First-principles data

According to GGA-PBEsol, ordered In0.75Ga0.25Se in Pm-3m, #221 has a ΔEf of -0.42 eV per atom.

At the r²SCAN level, the neutral Ti vacancy in TiClI2 in Ama2, #40 (32 atoms per supercell, pure elements as reference) (remark: doubtful: it includes the strain energy of another functional's geometry) shows a formation energy E_f of 2.35 eV.

According to GGA-PBEsol, a neutral Al-on-Sb antisite (site 1 of 3) in InAl5As3Sb3 in P3m1 (36-atom cell, from the pure elements) has a formation energy E_f of 2.40 eV.

According to HISS+SOC, the (11-20) surface of HfZrB4 in P6/mmm (9.4 Å film) (remark: doubtful: it includes the strain energy of another functional's geometry) has a surface energy σ of 4.09 J/m2.

At the GGA-PBEsol level, Ga6Ag in P4/mmm, #123 shows a density of states N(E) averaged over approximately EF ± 0.4 eV of 0.363 states/eV per atom.

At the HSE level, Zn substituting for Al (9-fold site) in La3Cu2Al3 in P21/m (1 in 12) shows a substitution energy E_sub of 0.29 eV.

According to GGA-PBEsol, Ga3InTi2Dy in Fmm2, #42 has a V/N of 18.2 A^3/atom.

According to r²SCAN, the InFeSc2 (110) surface in P4/mmm, #123 (film thickness 4.5 Å) has a density of states N(E) averaged over approximately EF ± 0.2 eV of 0.869 states/eV per atom.

According to r²SCAN, the neutral vanadium vacancy (site 4 of 5) in FeV11 in C2/m, #12 (cell size N_atoms = 24) has a mean outward relaxation of the nearest neighbours around the defect of -0.111 Å and a maximum change in position of a host atom of 0.116 Å.

According to HSE, the neutral Li interstitial in Ge6STe5 in P1, #1 (24 atoms per supercell, pure elements as reference) (remark: doubtful: it includes the strain energy of another functional's geometry) has a formation energy E_f of -0.14 eV.

At the r²SCAN level, the (010) surface of Sc2SbBi in Pbcm (10.8 Å film) shows a computed bandgap energy of 0.00 eV.

According to GGA-PBEsol, Ca5SrSe6 in C2/m, #12 has a computed largest eigenvalue gap in the neighborhood of the Fermi level of 1.906 eV and a computed highest occupied to lowest unoccupied eigenvalue gap of 1.906 eV.

At the r²SCAN level, Ge at the Ga position in Ga2Mg5Ca in Immm, #71 (site fraction 1/6) shows a density of states N(E) averaged over approximately EF ± 0.4 eV of 0.341 states/eV per atom.

At the BEEF-vdW level, the Ir3ZrMg2 (010) surface in Cmmm, #65 (film thickness 6.7 Å) shows a computed bandgap energy of 0.00 eV.

At the GGA-PBEsol level, Cd3Hg2ZnTe6 in P1 shows a lattice constant a of 4.539 Å, a b-axis length of 9.100 Å and a unit-cell edge length c of 10.15 Å.

According to HSE, I at the Se position (site 2 of 2) in In2ZnS2Se2 in P1, #1 (site fraction 1/10) has a substitution energy E_sub of 1.75 eV.

At the OFR2 level, Sc2RuNi in Fm-3m shows a density of states N(E) averaged over approximately EF ± 0.2 eV of 0.428 states/eV per atom and a Fermi-surface average of vF of 4.325 10⁵ m/s.

According to r2SCAN+D3(BJ), the AgCsS3 (110) surface in C2/c, #15 (film thickness 10.3 Å) (remark: doubtful: a label or description may not fit the structure that was computed) has a surface energy σ of 0.31 J/m2.

At the GGA-PBEsol level, a (100)-cut slab of InZrSc (thickness ≈ 8 Å, Pb substituted for the outermost In) shows a mean distance to the closest neighbouring atom of 2.982 Å, a vertical height h between the lowest and highest atoms of 6.984 Å and a distance from a substituted site to the nearest host atom in the film of 3.214 Å.

According to GGA-PBEsol, P at the Se position in ordered Cd0.75Hg0.25Se0.5Te0.5 in Cmm2, #35 (site fraction 1/8) has a computed highest occupied to lowest unoccupied eigenvalue gap of 0.000 eV.

At the GGA-PBEsol level, Nb8Mo6IrRu in Fmmm shows a ΔEf of -0.21 eV per atom.

According to HSE, the Ba5Sb4 (001) surface in Cmce, #64 (film thickness 18.0 Å) has a computed smallest direct gap of 1.119 eV.

According to LDA+SOC, P substituting for S (site 3 of 4) in BaAl4S7 in Pmn21 (1 in 14) has a total magnetization of the cell of 1.004 μB, a highest spin magnetic moment among all atomic sites of 0.300 μB and a highest atom-resolved orbital moment mL in absolute value of 0.003 μB.

At the r2SCAN+rVV10 level, the ordered Mn2Ga0.5Al2.5 (100) surface in C2/m, #12 (film thickness 5.9 Å) (remark: doubtful: it includes the strain energy of another functional's geometry) shows a surface energy σ of 1.84 J/m2.

At the SOGGA level, the TaNiO4 (100) surface in I41md, #109 (film thickness 9.8 Å) shows a highest spin magnetic moment among all atomic sites of 0.794 μB.

According to MVS, a neutral B interstitial in Mg5Pt6Ni in Immm (36-atom cell) has a density of states N(E) averaged over approximately EF ± 0.4 eV of 0.385 states/eV per atom.

At the HSE06+D3(BJ) level, a neutral Mo-on-Ti antisite defect in Mo3TiS6Se2 in Pmm2, #25 (cell size N_atoms = 48) shows a density of states N(E) averaged over approximately EF ± 0.4 eV of 0.156 states/eV per atom.

According to rVV10, MnGeS4 in C2/m, #12 has a computed bandgap energy of 0.00 eV.

At the GGA-PBEsol level, Mg at the Na position (6-fold site) in W4LaNa5O16 in I41/a, #88 (site fraction 1/10) shows a total magnetization of the cell of 1 μB.

According to GGA-PBEsol, Ir substituting for Ni in a sheet of NiS2 (1 in 8) has a substitution energy E_sub of 1.17 eV.

According to N12, AlNb7B6 in P-1, #2 (pair in the far arrangement) has a density of states N(E) averaged over approximately EF ± 0.4 eV of 0.272 states/eV per atom.

According to GGA-PBEsol, the (11-20) surface of InAl2 in P-3m1 (7.5 Å film) (remark: doubtful) has a density of states N(E) averaged over approximately EF ± 0.2 eV of 0.436 states/eV per atom.